According to HSE06, zinc-blende ZnSe (F-43m) has a theoretical Eg of 2.48 eV. Experimentally, it has a band gap of 2.82 eV.

According to r2SCAN, Sc6Co2Sn (Immm) (remark: the magnetic order is undecided) has a net magnetic moment μ of 0.01 μB/atom.

According to r2SCAN, tetragonal Tb5GeSi2 (#140) has a crystallographic density Dx of 7.86 g cm⁻³, a formation energy ΔEcp relative to the most competing phases of 44 meV/atom and a density of states at the Fermi energy of 0.90 per eV per atom.

At the r2SCAN level, orthorhombic MnFeGa (#62) shows a volume per atom of 13.2 A^3/atom.

At the r2SCAN level, the (10-10) hexagonal IrB3 surface (#194) shows a vacuum work function of 4.72 eV.

According to r2SCAN, tetragonal Ba3SnRuO7 (#107) has a theoretical Eg of 0.00 eV.

According to r2SCAN, a (121)-oriented surface of YAP (yttrium orthoaluminate) has a valence band maximum below the vacuum level of 6.65 eV.

At the r2SCAN level, KGe2N3 (Cmc21) shows a crystallographic density Dx of 4.80 g cm⁻³, a formation energy ΔEcp relative to the most competing phases of -69 meV/atom and an E_coh of 4.09 eV per atom.

At the r2SCAN level, orthorhombic Fe5Ga (#65) shows a max. atomic moment of 2.82 μ_B, a saturation magnetisation μ_0M_s of 2.11 T, an absolute DOS spin polarization at EF of 34 % and an energy gain of the FM state over the most stable alternative spin configuration of 82 meV per magnetic atom.

According to derived from VASP (r²SCAN) and from the RPA on formation and cohesion (on r²SCAN's orbitals), rock-salt ZrC (Fm-3m) has an absolute difference between the RPA and DFT formation energies of 0.001 eV per atom.

According to r2SCAN, Sc3Ir4Zn (Im-3m) has an Ir d-projected density of states at the Fermi level of 0.2068 per eV per Ir atom.

At the r2SCAN level, the (101) surface of Bi2WO6 (C2/m) shows a surface energy σ of 0.52 J m⁻².